At the DFT-r2SCAN level, orthorhombic TbNiGa₄ [No. 63] shows an ε_2 at 3 eV excluding the intraband (Drude) term of 18 and an ε_2 at 5 eV excluding the intraband (Drude) term of 8.1.
At the DFT-r2SCAN level, Ca2Cu5Zn4 [Fmmm] shows an ε_2 at 0.5 eV excluding the intraband (Drude) term of 103, an ε_2 at 0.75 eV excluding the intraband (Drude) term of 67, an ε_2 at 1 eV excluding the intraband (Drude) term of 38, an ε_2 at 1.25 eV excluding the intraband (Drude) term of 21, an ε_2 at 1.5 eV excluding the intraband (Drude) term of 15 and an ε_2 at 2 eV excluding the intraband (Drude) term of 10.
According to DFT-r2SCAN, rhombohedral BaMg₄Ag₂ [No. 166] has an ε_2 at 0.5 eV excluding the intraband (Drude) term of 53, an ε_2 at 0.75 eV excluding the intraband (Drude) term of 33, an ε_2 at 1 eV excluding the intraband (Drude) term of 24, an ε_2 at 1.25 eV excluding the intraband (Drude) term of 23, an ε_2 at 1.5 eV excluding the intraband (Drude) term of 24 and an ε_2 at 2 eV excluding the intraband (Drude) term of 19.
According to DFT-r2SCAN, orthorhombic Y₂Cu₃Zn₄ [No. 69] has an ε_2 at 3 eV excluding the intraband (Drude) term of 7.8 and an ε_2 at 5 eV excluding the intraband (Drude) term of 6.4.
At the DFT-r2SCAN level, orthorhombic CaPdZn₂ [No. 63] shows an ε_2 at 0.5 eV excluding the intraband (Drude) term of 59, an ε_2 at 0.75 eV excluding the intraband (Drude) term of 43, an ε_2 at 1 eV excluding the intraband (Drude) term of 61, an ε_2 at 1.25 eV excluding the intraband (Drude) term of 37, an ε_2 at 1.5 eV excluding the intraband (Drude) term of 23 and an ε_2 at 2 eV excluding the intraband (Drude) term of 13.
At the DFT-r2SCAN level, tetragonal LaAgGa₆ [No. 123] shows an ε_2 at 0.5 eV excluding the intraband (Drude) term of 144, an ε_2 at 0.75 eV excluding the intraband (Drude) term of 75, an ε_2 at 1 eV excluding the intraband (Drude) term of 34, an ε_2 at 1.25 eV excluding the intraband (Drude) term of 30, an ε_2 at 1.5 eV excluding the intraband (Drude) term of 24 and an ε_2 at 2 eV excluding the intraband (Drude) term of 21.
At the DFT-r2SCAN level, monoclinic CaAg₂Ge [No. 8] shows an ε_2 at 0.5 eV excluding the intraband (Drude) term of 49, an ε_2 at 0.75 eV excluding the intraband (Drude) term of 44, an ε_2 at 1 eV excluding the intraband (Drude) term of 33, an ε_2 at 1.25 eV excluding the intraband (Drude) term of 24, an ε_2 at 1.5 eV excluding the intraband (Drude) term of 25 and an ε_2 at 2 eV excluding the intraband (Drude) term of 18.
According to DFT-r2SCAN, Ba2Au4Ge3Bi [P-4m2] has an ε_2 at 3 eV excluding the intraband (Drude) term of 12 and an ε_2 at 5 eV excluding the intraband (Drude) term of 7.9.
According to DFT-r2SCAN, WMo5 [C2/m] has an ε_2 at 0.5 eV excluding the intraband (Drude) term of 17, an ε_2 at 0.75 eV excluding the intraband (Drude) term of 20, an ε_2 at 1 eV excluding the intraband (Drude) term of 20, an ε_2 at 1.25 eV excluding the intraband (Drude) term of 18, an ε_2 at 1.5 eV excluding the intraband (Drude) term of 21 and an ε_2 at 2 eV excluding the intraband (Drude) term of 30.
At the r2SCAN+rVV10 level, trigonal SiTe [No. 164] shows an ε_2 at 3 eV excluding the intraband (Drude) term of 13 and an ε_2 at 5 eV excluding the intraband (Drude) term of 9.5.
According to DFT-r2SCAN, trigonal TiNb₃V₈ [No. 156] has an ε_2 at 0.5 eV excluding the intraband (Drude) term of 87, an ε_2 at 0.75 eV excluding the intraband (Drude) term of 60, an ε_2 at 1 eV excluding the intraband (Drude) term of 51, an ε_2 at 1.25 eV excluding the intraband (Drude) term of 44, an ε_2 at 1.5 eV excluding the intraband (Drude) term of 44 and an ε_2 at 2 eV excluding the intraband (Drude) term of 38.
According to DFT-r2SCAN, Mn2VGa [Fm-3m] has an ε_2 at 0.5 eV excluding the intraband (Drude) term of 15, an ε_2 at 0.75 eV excluding the intraband (Drude) term of 17, an ε_2 at 1 eV excluding the intraband (Drude) term of 17, an ε_2 at 1.25 eV excluding the intraband (Drude) term of 13, an ε_2 at 1.5 eV excluding the intraband (Drude) term of 27 and an ε_2 at 2 eV excluding the intraband (Drude) term of 16.
According to DFT-r2SCAN, cubic Sr₂InRhO₆ [No. 225] has an ε_2 at 3 eV excluding the intraband (Drude) term of 1.3 and an ε_2 at 5 eV excluding the intraband (Drude) term of 3.8.
According to DFT-r2SCAN, orthorhombic EuPdTl₂ [No. 63] has an ε_2 at 0.5 eV excluding the intraband (Drude) term of 71, an ε_2 at 0.75 eV excluding the intraband (Drude) term of 48, an ε_2 at 1 eV excluding the intraband (Drude) term of 37, an ε_2 at 1.25 eV excluding the intraband (Drude) term of 31, an ε_2 at 1.5 eV excluding the intraband (Drude) term of 20 and an ε_2 at 2 eV excluding the intraband (Drude) term of 18.
At the DFT-r2SCAN level, Sc2AlN [P63/mmc] shows an ε_2 at 3 eV excluding the intraband (Drude) term of 7.9 and an ε_2 at 5 eV excluding the intraband (Drude) term of 7.3.
At the DFT-r2SCAN level, rhombohedral SrMgZn₁₇ [No. 160] shows an ε_2 at 0.5 eV excluding the intraband (Drude) term of 191, an ε_2 at 0.75 eV excluding the intraband (Drude) term of 99, an ε_2 at 1 eV excluding the intraband (Drude) term of 55, an ε_2 at 1.25 eV excluding the intraband (Drude) term of 43, an ε_2 at 1.5 eV excluding the intraband (Drude) term of 41 and an ε_2 at 2 eV excluding the intraband (Drude) term of 33.